{"formula": "RhSn₄", "sg": "I4₁/acd", "case": "(110) slab, 8.9 Å thick film", "xc": "DFT-r2SCAN", "surface energy γ [J m⁻²]": 0.68}
{"formula": "CaMg2PBi", "sg": "P3m1", "case": "(11-20) surface, 8.9 Å film", "xc": "DFT-PBEsol", "calculated direct band gap [eV]": 0.838}
{"formula": "Ti4RuFe3", "sg": "P4/mmm", "xc": "SevenNet-0 (machine-learned potential)", "elastic stiffness coefficient c44 [GPa]": 16.67, "Poisson's ratio ν_H in the Hill approximation": 0.417, "longitudinal wave velocity of the polycrystalline aggregate [km/s]": 5.526, "polycrystalline transverse sound velocity [km/s]": 2.085, "Debye temperature Θ_D from the average sound velocity [K]": 297.1}
{"formula": "Ni₃CoPt₂", "sg": "Pm", "xc": "EAM (force field)", "V/N [A^3/atom]": 11.9}